First-principles data

## Al(CH2)(CH3)2 + OH abstraction channel of the gas-phase O + Al(CH3)3 reaction
transition-state theory with Eckart tunneling on PBE0-D3(BJ)//ωB97X-D3(BJ) results
remark: in ωB97M-V at 300 °C it's limited by collisions, so only an upper bound; overstated, as the saddle lies below the reactants; the pair may be trapped as a complex
common logarithm of the high-pressure limiting rate coefficient in cm³ molecule⁻¹ s⁻¹ at 100 °C: -9.2
common logarithm of the high-pressure limiting rate coefficient in cm³ molecule⁻¹ s⁻¹ at 200 °C: -9.2
common logarithm of the high-pressure limiting rate coefficient in cm³ molecule⁻¹ s⁻¹ at 300 °C: -9.1
common logarithm of the high-pressure limiting rate coefficient in cm³ molecule⁻¹ s⁻¹ at 400 °C: -9.1

## gas-phase abstraction Rh(EtCp)(chd) + Br → Rh(cyclo[CH2CHCHCHCHCH])(EtCp) + HBr, chd: 1,3-cyclohexadiene
transition-state theory with Eckart tunneling on ωB97M-V//ωB97X-D3(BJ) results
remark: not checked against measurements; overstated, as the saddle lies below the reactants
common logarithm of the high-pressure limiting rate coefficient in cm³ molecule⁻¹ s⁻¹ at 100 °C: -11.4
common logarithm of the high-pressure limiting rate coefficient in cm³ molecule⁻¹ s⁻¹ at 200 °C: -11.6
common logarithm of the high-pressure limiting rate coefficient in cm³ molecule⁻¹ s⁻¹ at 300 °C: -11.7
common logarithm of the high-pressure limiting rate coefficient in cm³ molecule⁻¹ s⁻¹ at 400 °C: -11.7

## homogeneous gas reaction in which SiH2I2 and Al(C2H5)3 swap ligands to yield SiH2ICH2CH3 and Al(C2H5)2I
transition-state theory with Eckart tunneling on PW6B95-D3(BJ)//ωB97X-D3(BJ) results
remark: not checked against measurements
common logarithm of the high-pressure limiting rate coefficient in cm³ molecule⁻¹ s⁻¹ at 100 °C: -21.7
common logarithm of the high-pressure limiting rate coefficient in cm³ molecule⁻¹ s⁻¹ at 200 °C: -20.6
common logarithm of the high-pressure limiting rate coefficient in cm³ molecule⁻¹ s⁻¹ at 300 °C: -19.8
common logarithm of the high-pressure limiting rate coefficient in cm³ molecule⁻¹ s⁻¹ at 400 °C: -19.2

## gas-phase protolytic ligand exchange between TaBr5 and CH3CH(CH3)OH forming Ta(CH3CH(CH3)O)Br4 and HBr
transition-state theory with Eckart tunneling on ωB97M-V//ωB97X-D3(BJ) results
remark: this method missed its lab check on rates; overstated, as the saddle lies below the reactants
common logarithm of the high-pressure limiting rate coefficient in cm³ molecule⁻¹ s⁻¹ at 100 °C: -12.9
common logarithm of the high-pressure limiting rate coefficient in cm³ molecule⁻¹ s⁻¹ at 200 °C: -13.4
common logarithm of the high-pressure limiting rate coefficient in cm³ molecule⁻¹ s⁻¹ at 300 °C: -13.8
common logarithm of the high-pressure limiting rate coefficient in cm³ molecule⁻¹ s⁻¹ at 400 °C: -14.0

## gas-phase reaction Rh(hfac)(CO)2 + CH4 → RhH(hfac)(CH3)(CO)2, hfac: hexafluoroacetylacetonate
transition-state theory with Eckart tunneling on ωB97M-V//ωB97X-D3(BJ) results
remark: this method missed its lab check on rates; may be far slower at low pressure
common logarithm of the high-pressure limiting rate coefficient in cm³ molecule⁻¹ s⁻¹ at 100 °C: -34.0
common logarithm of the high-pressure limiting rate coefficient in cm³ molecule⁻¹ s⁻¹ at 200 °C: -29.4
common logarithm of the high-pressure limiting rate coefficient in cm³ molecule⁻¹ s⁻¹ at 300 °C: -26.4
common logarithm of the high-pressure limiting rate coefficient in cm³ molecule⁻¹ s⁻¹ at 400 °C: -24.2

## homogeneous gas reaction in which SiH2I2 and SiCl(CH3)3 swap ligands to yield SiHClI2 and SiH(CH3)3
transition-state theory with Eckart tunneling on PBE0-D3(BJ)//ωB97X-D3(BJ) results
remark: not checked against measurements
common logarithm of the high-pressure limiting rate coefficient in cm³ molecule⁻¹ s⁻¹ at 100 °C: -37.7
common logarithm of the high-pressure limiting rate coefficient in cm³ molecule⁻¹ s⁻¹ at 200 °C: -33.0
common logarithm of the high-pressure limiting rate coefficient in cm³ molecule⁻¹ s⁻¹ at 300 °C: -29.9
common logarithm of the high-pressure limiting rate coefficient in cm³ molecule⁻¹ s⁻¹ at 400 °C: -27.7

## gas-phase reaction Ta(OH)2Cl3 + H2O → Ta(OH)3Cl2 + HCl
transition-state theory with Eckart tunneling on CCSD(T)//ωB97X-D3(BJ) results
remark: the same calculation in ωB97M-V missed its lab check on rates; its basis overbinds saddles with such heavy atoms, so the barrier is probably too low
common logarithm of the high-pressure limiting rate coefficient in cm³ molecule⁻¹ s⁻¹ at 100 °C: -14.4
common logarithm of the high-pressure limiting rate coefficient in cm³ molecule⁻¹ s⁻¹ at 200 °C: -14.2
common logarithm of the high-pressure limiting rate coefficient in cm³ molecule⁻¹ s⁻¹ at 300 °C: -14.1
common logarithm of the high-pressure limiting rate coefficient in cm³ molecule⁻¹ s⁻¹ at 400 °C: -13.9

## gas-phase reaction Ti(N(CH3)2)4 + SiH3NHSiH3 → Ti(N(SiH3)2)(N(CH3)2)3 + HN(CH3)2, second reactant: a molecular model of an imide bridge; surface modeled: silicon nitride
transition-state theory with Eckart tunneling on PBE0-D3(BJ)//ωB97X-D3(BJ) results
remark: not checked against measurements; one step's saddle wasn't found in DFT
common logarithm of the high-pressure limiting rate coefficient in cm³ molecule⁻¹ s⁻¹ at 100 °C: -20.3
common logarithm of the high-pressure limiting rate coefficient in cm³ molecule⁻¹ s⁻¹ at 200 °C: -19.4
common logarithm of the high-pressure limiting rate coefficient in cm³ molecule⁻¹ s⁻¹ at 300 °C: -18.8
common logarithm of the high-pressure limiting rate coefficient in cm³ molecule⁻¹ s⁻¹ at 400 °C: -18.3

## homogeneous gas reaction in which MoHF5 and SiH4 swap ligands to yield MoH2F4 and SiH3F
transition-state theory with Eckart tunneling on r²SCAN-D4//ωB97X-D3(BJ) results
remark: not checked against measurements; a lower saddle may exist
common logarithm of the high-pressure limiting rate coefficient in cm³ molecule⁻¹ s⁻¹ at 100 °C: -21.4
common logarithm of the high-pressure limiting rate coefficient in cm³ molecule⁻¹ s⁻¹ at 200 °C: -19.7
common logarithm of the high-pressure limiting rate coefficient in cm³ molecule⁻¹ s⁻¹ at 300 °C: -18.5
common logarithm of the high-pressure limiting rate coefficient in cm³ molecule⁻¹ s⁻¹ at 400 °C: -17.7